First-principles data

When the reaction MoI4* → MoI3* + I* on Mo(110) precovered with 10.7 NH per nm² (1.12 nm² cell) is calculated with rev-vdW-DF2 (remark: the barrier may be far too high, as the path may not begin at the reactant's lowest pose; the layer rearranges into a higher form than its reference, and a lower one may exist), the d(Mo–I) at the transition state for the bond being cleaved is 3.38 Å, the magnitude of the imaginary frequency at the transition state in the rigid-slab approximation is 36 cm^-1, the q_Bader(ads) at the TS is -0.67 e and the ZPE correction to the forward barrier is -0.01 eV.